Calculated properties

Task: estimate the HSE06 result for a Se dopant on an I site (5-fold site) in Cs3LaI6 [No. 84] (1 out of 24).
Answer: length of lattice vector a 10.79 Å, unit cell dimension c 8.993 Å, average distance from the dopant site to its nearest neighbor 2.920 Å and ΔV_atom/V_atom 0.830 %

Task: estimate the r²SCAN result for Pb substituting for Cu (site 2 of 3) in Cu2GaAlO4 [Imm2] (1 in 8).
Answer: length of lattice vector a 2.907 Å, unit-cell parameter b 23.37 Å, unit cell dimension c 5.048 Å, average distance from the dopant site to its 2 nearest neighbors 2.225 Å and ΔV_atom/V_atom 3.062 %

Q: What does r²SCAN give for Sc2Fe3Al [P63/mmc]?
A: The length of lattice vector a is 5.076 Å and the unit cell dimension c is 8.231 Å.

Q: What does r²SCAN give for a P dopant on a Se site (site 3 of 5) in Cd6Se5Te [No. 6] (1 out of 10)?
A: The length of lattice vector a is 7.510 Å, the unit-cell parameter b is 4.366 Å, the unit cell dimension c is 10.81 Å, the average distance from the dopant site to its 4 nearest neighbors is 2.519 Å and the ΔV_atom/V_atom is -1.237 %.